| compound | space group | system | theory | remark | γ_surf [J/m^2] |
|---|---|---|---|---|---|
| triclinic Te17Se12 | #1 | (1-11) facet | r²SCAN+rVV10 | - | 0.25 |
| ZrSn2F8 | C2/m | (001) surface | r²SCAN+rVV10 | - | 0.11 |
| monoclinic Sn2AgSb3 | #9 | (010) facet | r²SCAN+rVV10 | - | 0.59 |
| tetragonal KAlO2 (potassium aluminate) | #122 | (101) facet | r²SCAN+rVV10 | - | 1.32 |
| CdSnGeAsP | P1 | (03-1) surface | r²SCAN+rVV10 | - | 0.83 |
| cubic AlGd3O | #221 | (111) facet | r²SCAN+rVV10 | - | 1.32 |
| Gd2HgS4 | I-42d | (110) surface | r²SCAN | - | 0.58 |
| tetragonal CuSrGe3 | #107 | (112) facet | r²SCAN | - | 0.67 |
| tetragonal ZrSc4N5 | #87 | (001) facet | r²SCAN | - | 1.44 |
| orthorhombic FeZr3N | #63 | (023) facet | r²SCAN | - | 1.97 |
| monoclinic AlCa3N3 | #14 | (011) facet | r²SCAN | - | 1.23 |
| TmMnGe | Pnma | (101) surface | r²SCAN | - | 1.37 |
| monoclinic Ni3Fe3B2 | #4 | (110) facet | r²SCAN | - | 2.40 |
| Hf2AlSi2 | Immm | (121) surface | r²SCAN | - | 1.39 |
| W5N6 | P63/mcm | (11-23) surface | r²SCAN | - | 2.74 |
| Pd5Si2 | C2/c | (111) surface | r²SCAN | - | 1.38 |
| monoclinic In3AgMg6 | #11 | (31-1) facet | r²SCAN | - | 0.54 |
| monoclinic Sn2Cd2As3P | #5 | (20-1) facet | r²SCAN+rVV10 | - | 0.73 |
| Na3GdI6 | C2 | (110) surface | r²SCAN | - | 0.13 |
| AlTaO4 | P2/c | (11-1) surface | r²SCAN | - | 1.17 |
| cubic SnGd3O | #221 | (310) facet | r²SCAN+rVV10 | - | 1.16 |
| orthorhombic Al8In8Zn7CdO32 | #42 | (101) facet | r²SCAN | - | 1.16 |
| monoclinic AsTeSe | #12 | (21-5) facet | r²SCAN+rVV10 | - | 0.26 |
| C40 NbSi2 | P6222 | (11-21) surface | DFT-LDA | - | 2.28 |
| chalcopyrite cadmium tin arsenide | - | (102) facet | r²SCAN | - | 0.59 |
| tetragonal ZnSr3ON2 | #123 | (110) facet | r²SCAN | - | 0.56 |
| Ba12Ga3O4 | Im-3 | (311) surface | r²SCAN+rVV10 | - | 0.59 |
| Nb3B2 | P4/mbm | (221) surface | r²SCAN | - | 3.23 |
| rhombohedral TiAl8Sc7F48 | #148 | (-111) facet | r²SCAN | - | 0.77 |
| triclinic PtNb8Ta7C16 | #2 | (01-3) facet | r²SCAN | - | 1.44 |
| triclinic Be7RuGe8As16 | #1 | (100) facet | r²SCAN | may be polar | 0.79 |
| rhombohedral Ga4Sr3O9 | #155 | (10-14) facet | r²SCAN | perhaps lowered by a distortion | 0.78 |